formula & space group & system & functional & remark & result \\
\hline
HfZr$_2$VSe$_8$ & C2/m & 2D sheet, 2 layers & LDA & - & density of states within about 0.2 eV of the Fermi level 0.429 states/eV per atom; spin polarisation near the Fermi level 80.80 %; largest spin moment on one atom 1.193 μB \\
CrB-type CaSi & Cmcm & - & r²SCAN & - & density of states within about 0.2 eV of the Fermi level 0.381 states/eV per atom; mean Fermi velocity 3.986 10⁵ m/s \\
Nb2W5 & C2/m & (001) surface, 5.2 Å film & r²SCAN & - & density of states within about 0.2 eV of the Fermi level 0.949 states/eV per atom \\
MoNi & - & (101) film, about 11 Å thick ({111} on the underlying cubic axes), with Ag for the outermost Ni & LDA & - & density of states within about 0.2 eV of the Fermi level 1.116 states/eV per atom \\
ZrTiSi$_2$ & Pmn2$_1$ & (100)-oriented surface, 5.6 Å film & PBE & - & density of states within about 0.2 eV of the Fermi level 0.545 states/eV per atom \\
GaSb & I$\bar{4}$m2 & (100)-oriented surface, 8.2 Å film & r²SCAN & - & density of states within about 0.2 eV of the Fermi level 0.387 states/eV per atom \\
HfMoSi & Pnma & (100)-oriented surface, 10.4 Å film & PBEsol & - & density of states within about 0.2 eV of the Fermi level 0.642 states/eV per atom \\
zinc-blende FeN & F$\bar{4}$3m & (110)-oriented surface, 16.2 Å film & r²SCAN & doubtful & density of states within about 0.2 eV of the Fermi level 0.533 states/eV per atom \\
Si2CGe & R3m & (11-20) surface, 7.0 Å film & PBEsol & - & density of states within about 0.2 eV of the Fermi level 0.230 states/eV per atom \\
MnP-type NiSi & Pnma & (100)-oriented surface, 5.2 Å film & revPBE & - & density of states within about 0.2 eV of the Fermi level 0.732 states/eV per atom \\
LiMg$_7$ & P$\bar{6}$m2 & (11$\bar{2}$0)-oriented surface, 6.3 Å film & PBEsol & doubtful & density of states within about 0.2 eV of the Fermi level 0.499 states/eV per atom \\
Fe$_4$Co & I4/mmm & (001)-oriented surface, 21.1 Å film & PBEsol & doubtful & density of states within about 0.2 eV of the Fermi level 0.870 states/eV per atom; spin polarisation near the Fermi level -29.91 % \\
TiOCl & Pmmn & 2D sheet, 2 layers & r²SCAN & - & density of states within about 0.2 eV of the Fermi level 0.506 states/eV per atom \\
AuCuAl$_2$ & P2$_1$/m & - & LDA & - & density of states within about 0.2 eV of the Fermi level 0.230 states/eV per atom \\
HfSnS$_2$Se$_2$ & P2/m & - & LDA & doubtful & density of states within about 0.2 eV of the Fermi level 0.184 states/eV per atom \\
monoclinic CoGe & C2/m & (010)-oriented surface, 9.3 Å film & r²SCAN & - & density of states within about 0.2 eV of the Fermi level 0.710 states/eV per atom \\
TiSi & Cmmm & (100)-oriented surface, 9.1 Å film & PBE & - & density of states within about 0.2 eV of the Fermi level 0.813 states/eV per atom \\
Au & - & (001)-oriented slab, about 10 Å thick, with Pt for the outermost Au & RPBE & doubtful & density of states within about 0.2 eV of the Fermi level 0.937 states/eV per atom \\
MnBi & - & (10-10) film, about 11 Å thick, with As for the outermost Bi & PBE & - & density of states within about 0.2 eV of the Fermi level 0.476 states/eV per atom; spin polarisation near the Fermi level -3.58 %; largest spin moment on one atom 3.636 μB \\
fcc Pt & - & (111)-oriented surface, 11.4 Å film & PBEsol & - & density of states within about 0.2 eV of the Fermi level 1.997 states/eV per atom \\
HfTaNbC$_3$ & Imm2 & (010)-oriented surface, 4.5 Å film & WC & - & density of states within about 0.2 eV of the Fermi level 0.392 states/eV per atom \\
fluorite-type PtAl$_2$ & - & (111)-oriented surface, 13.6 Å film & RPBE & - & density of states within about 0.2 eV of the Fermi level 0.453 states/eV per atom \\
CoFe & - & (010)-oriented slab, about 10 Å thick ({110} on the underlying cubic axes) & PBEsol & - & density of states within about 0.2 eV of the Fermi level 0.926 states/eV per atom; spin polarisation near the Fermi level -61.07 %; largest spin moment on one atom 2.776 μB \\
TaPbS$_2$ & P6$_3$/mmc & (11$\bar{2}$0)-oriented surface, 6.8 Å film & PBEsol & doubtful & density of states within about 0.2 eV of the Fermi level 0.308 states/eV per atom \\
PtPdZn$_2$ & Pmmm & (110)-oriented surface, 8.7 Å film & PBEsol & - & density of states within about 0.2 eV of the Fermi level 0.314 states/eV per atom \\
PdAuSn2 & - & (10-10) film, about 15 Å thick, with Sb for the outermost Sn & r²SCAN & doubtful & density of states within about 0.2 eV of the Fermi level 0.482 states/eV per atom \\
BeOs2Si & Fm-3m & (110) surface, 4.1 Å film & PBEsol & - & density of states within about 0.2 eV of the Fermi level 1.161 states/eV per atom \\
WGeSi & - & (110) film, about 9 Å thick, with Pt for the outermost Ge & SCAN & - & density of states within about 0.2 eV of the Fermi level 0.606 states/eV per atom \\
GeSnC2 & R3m & (11-20) surface, 6.8 Å film & PBE & - & density of states within about 0.2 eV of the Fermi level 0.186 states/eV per atom \\
hcp Ni & - & (0001)-oriented surface, 6.1 Å film & PBEsol & - & density of states within about 0.2 eV of the Fermi level 2.134 states/eV per atom; spin polarisation near the Fermi level -84.11 %; largest spin moment on one atom 0.739 μB \\
Ni$_2$SeTe & P4mm & 2D sheet, 2 layers & PBE+D3(BJ) & - & density of states within about 0.2 eV of the Fermi level 1.075 states/eV per atom \\
Al$_2$Cu & - & (100)-oriented slab, about 13 Å thick, with Ni for the outermost Cu & PBE & doubtful & density of states within about 0.2 eV of the Fermi level 0.425 states/eV per atom \\